Simulation summary

Crystal, Space group, Functional, Elastic constant C44 [GPa], Poisson's ratio (Hill average), Longitudinal speed of sound in a polycrystal [km/s], Transverse speed of sound in a polycrystal [km/s], Elastic Debye temperature [K]
wurtzite MgSe, P63mc, PET-MAD-S 1.6 (machine-learned potential), 15.53, 0.338, 4.660, 2.307, 259.0